First-principles data

Formula; Symmetry; System; Method; Remark; Result
FeRu3; I4/mmm; -; DFT (PBEsol); -; volume per atom 12.7 Å³ per atom
Pb₃SnMgTe₅; R3m, #160; [112̄0] axis strained uniaxially by -2%; HSE06 hybrid DFT; -; theoretical band-gap energy 0.74 eV
cubic trivanadium silicide; -; [111] axis strained uniaxially by -0.75%; PET-OMAD-S (machine-learned potential); -; "strain-induced change in total energy 0.459 meV atom⁻¹; uniaxial stress σ (positive in tension) -1.576 GPa"
C22H4F8O2; P-1; -; PET-MAD-S 1.6+D3(BJ) (machine-learned potential); without LO-TO splitting; ω_max(Γ) 3198 1/cm